Computed values

* rhombohedral LiNbO$_{3}$ [#161], -1.5% [11-20] uniaxial strain, lateral dimensions fixed: PET-OMAD-S (machine-learned potential) strain energy 1.524 meV per atom, tension-positive uniaxial stress -3.055 GPa
* baddeleyite-type HfO$_{2}$, -3% [001] uniaxial strain, lateral dimensions fixed: DFT (PBEsol) conduction-band effective mass 1.35 mₑ
* CdSnO2 [P4mm]: rev-vdW-DF2 calculated VBM–CBM gap 0.60 eV
* F$_{2}$HP [#19], +2% (001) biaxial strain: r2SCAN+D3(BJ) calculated VBM–CBM gap 3.55 eV